Calculated properties

ordered In0.5Ga0.5S (space group R3m), +2% biaxial strain in the (0001) plane, other dimensions held / MACE-MPA-0+D3(BJ) (machine-learned potential) (remark: without LO-TO splitting) / highest-frequency Γ mode without LO–TO splitting: 307 cm^-1
FeCoPtNi (space group Pmmm) / revTPSS (remark: doubtful: it includes the strain energy of another functional's geometry) / E_f: -0.15 eV atom⁻¹